Simulation summary

Ruthenium-site gold (Au(Ru)) in Hf2MoRu [P4/mmm, no. 123] (1 in 8) was studied in PBEsol, where its energy of substitution equals 0.29 eV.
Within HSE12s+SOC, a (100)-oriented surface of ordered In0.8Al0.2P0.4Sb0.6 [C2, no. 5] (14.6 Å film) is found to have a calculated band gap Eg of 1.24 eV.
A (100)-oriented surface of orthorhombic NiO3Y perovskite (8.2 Å film) was studied in r2SCAN (remark: doubtful: the gap is so narrow that the bands may be crossed or inverted), where its calculated band gap Eg equals 0.02 eV.
HfPt3Se8 [P-3m1, no. 164] was studied in r2SCAN+D3(BJ), where its a equals 3.725 Å and its cell parameter along the c axis equals 22.14 Å.
Within BEEF-vdW, Cu7Pd3 [C2/m, no. 12] (remark: doubtful: it includes the strain energy of another functional's geometry) is found to have a formation energy per atom of -0.08 eV per atom.
Within mBEEF, a neutral vacant antimony site (Vac(Sb)) in Au3Ca4Sb [I4/mmm, no. 139] (32-atom cell, from the pure elements) (remark: doubtful: it includes the strain energy of another functional's geometry) is found to have a defect formation energy of 1.90 eV.
CMoTi [I4_1md, no. 109] was studied in MN15-L, where its near-Fermi-level density of states (DOS, window half-width ≈ 0.4 eV) equals 0.604 states/eV per atom.
Within HISS, a (100)-oriented surface of InMgPt2 [I4/mmm, no. 139] (6.2 Å film) (remark: doubtful: it includes the strain energy of another functional's geometry) is found to have a surface energy of 1.36 J/m2.
The (100) surface of Ag2Ga2SSe3 [C2] (10.9 Å film) was studied in GAM (remark: doubtful: it includes the strain energy of another functional's geometry), where its surface energy equals 0.44 J/m2.
MgCd3SeSTe2 [Cm] was studied in TM, where its electron band mass equals 0.12 mₑ.
ordered W0.4Mo0.6S1.8Se0.2 [Cm, no. 8] was studied in r2SCAN+D3(BJ), where its a equals 12.56 Å, its unit-cell edge length b equals 3.183 Å, its cell parameter along the c axis equals 14.30 Å, its mass density equals 6.232 g/cm³, its mean nearest-neighbour distance equals 2.407 Å and its lattice angle β of the conventional cell equals 107.5 degrees.
Within PBEsol, the (110) surface of Rb4Hg2O [C2/m] (8.2 Å film) is found to have a near-Fermi-level density of states (DOS, window half-width ≈ 0.2 eV) of 0.500 states/eV per atom.
A neutral Se interstitial in La5Pb3Se [P63/mcm] (36-atom cell) was studied in PBEsol, where its near-Fermi-level density of states (DOS, window half-width ≈ 0.4 eV) equals 0.721 states/eV per atom.
Within r2SCAN, the (010) surface of Y2CoMnO6 [P21/c] (11.1 Å film) is found to have a net magnetization of 0.60 μ_B/atom.
A (100)-oriented surface of BaFeP2Rh [I-4m2, no. 119] (5.8 Å film) was studied in r2SCAN, where its mean nearest-neighbour distance equals 2.454 Å, its z_max − z_min of the slab's atomic positions equals 4.117 Å and its minimum nearest-neighbour distance equals 2.193 Å.
Sb substituting for Si (6-fold site) in TiTaSi [P31m] (1 in 9) was studied in HSEsol (remark: doubtful: the average over energy may be far from the value at the Fermi level itself, and can even change the other way), where its near-Fermi-level density of states (DOS, window half-width ≈ 0.4 eV) equals 0.572 states/eV per atom.